Compound & Symmetry & System & Theory & Remark & Result \\
\hline
NiSi$_2$ & Fm-3m, No. 225 & W$_{Si}$ center & RPBE on r²SCAN geometries & not checked against measurements & heat of solution of tungsten (references: bulk W and bulk Si) 1.64 eV \\
monoclinic HfO$_2$ & - & Sr$_{Hf}$–Li$_{i}$ complex, charge -1, atom: O with 1 Li at 1.92 Å, 3 Hf at 2.15 to 2.24 Å and 1 Sr at 2.51 Å, 1.9 Å from the defect & r²SCAN ΔSCF & such values missed their lab check & O 1s core-level shift relative to the same site in the perfect crystal -0.49 eV; O 1s binding energy minus its site-averaged value in the defect-free lattice -0.24 eV; O 1s BE shift due to initial-state effects, relative to the same lattice site in the pristine bulk -0.50 eV; final-state relaxation contribution to the O 1s BE shift from the perfect-lattice value at the same site 0.01 eV \\